First-principles data

When TaNbO5 (Pmn21) (uniaxial [010] strain of +1%) is calculated with HSE06@PBE, the calculated smallest direct gap is 4.702 eV.

We ran PBE+D3(BJ) on cristobalite-like boron orthophosphate (+1% strain along the [100] axis, no transverse cell relaxation) and found that its calculated smallest direct gap is 8.102 eV.

When Zn4Se3Te (P3m1) is calculated with WC, the calculated smallest direct gap is 0.576 eV.

When Pb5ZnS5Se (P2) is calculated with HSE, the calculated smallest direct gap is 1.355 eV.

When ZrHfO4 (Cmmm) (keeping the ZrGeO4 lattice) is calculated with HSE06@PBE, the calculated smallest direct gap is 5.996 eV.

When Ge2Sb2Se5 (Cm) (+1.6% isotropic strain within the (010) plane) is calculated with HSEsol, the calculated smallest direct gap is 0.457 eV.

We ran HSE06@PBE on a 2D form of Sn2SbPCl2 and found that its calculated smallest direct gap is 1.478 eV.

We ran GW (G0W0@PBEsol) on β-disodium disulfide (P63/mmc) and found that its calculated smallest direct gap is 2.811 eV.